Computed values

rhombohedral GaGeSe (R-3m, no. 166); r²SCAN+rVV10; E_form -0.44 eV atom⁻¹
Ag(110) [Fm-3m]/CdSiAs2(101) [I-42d] interface; r²SCAN+rVV10; minimum atom–atom distance between film and substrate 2.56 Å; interface dipole potential step ΔV -0.438 eV
Ag(111) [Fm-3m]/MgCN2(01-12) [R-3m] interface; r²SCAN+rVV10 (remark: this method failed a lab check: work of separation); work of separation W_sep 0.580 J m⁻²
tetragonal Zn2SnS4 (I-4, no. 82), partner: Ag(001); r²SCAN+rVV10; adhesion energy per unit area on Ag(001) calculated with r2SCAN+rVV10 0.97 J m⁻²
Cu2CdSnTe4(103) [I-42m]/Ga2O3(100) [C2/m] interface; r²SCAN+rVV10; work of separation W_sep 0.314 J m⁻²; minimum atom–atom distance between film and substrate 1.98 Å; interface dipole potential step ΔV -0.172 eV
Ba2NF(01-12) [R-3m]/Al2O3(0001) [R-3c] interface, coincidence cell 2; r²SCAN+rVV10; work of separation W_sep 1.54 J m⁻²; minimum atom–atom distance between film and substrate 1.84 Å; interface dipole potential step ΔV -1.24 eV
P21/c Ag2SiS3(10-1) on Fd-3m Si(111); r²SCAN+rVV10 with HSE06 band edges; valence band lineup (Ag2SiS3 measured from Si) -1.40 eV; conduction band lineup (Ag2SiS3 measured from Si) -0.00766 eV
Si2N2O(110) [Cmc2_1]/Mg2SiO4(010) [Pnma] interface; r²SCAN+rVV10; work of separation W_sep 2.85 J m⁻²; minimum atom–atom distance between film and substrate 1.64 Å; interface dipole potential step ΔV 1.47 eV